Calculated properties

## slab of Si$_{0.5}$Ge$_{0.5}$(100)-(2×1) with one Cl at each end of every surface dimer, recoil ejection of GeCl from the surface, kick 50° from the outward normal at a random open azimuth to the group GeCl as a whole, which has 2 Ge-Ge and 1 Ge-Si bonds to the surface and whose Ge lies 2.05 Å below the highest atom, 1.22 nm² cell at 0 K, one trajectory after a recoil of 8.153 eV
r²SCAN molecular dynamics results
magnetic moment summed over the atomic spheres of the GeCl at 216.6 fs: 0.15 Bohr magnetons
magnetic moment summed over the atomic spheres of the GeCl at 254.24 fs: 0.20 Bohr magnetons
magnetic moment summed over the atomic spheres of the GeCl at 293.99 fs: 0.20 Bohr magnetons
magnetic moment summed over the atomic spheres of the GeCl at 345.49 fs: 0.28 Bohr magnetons
magnetic moment summed over the atomic spheres of the GeCl at 405.11 fs: 0.36 Bohr magnetons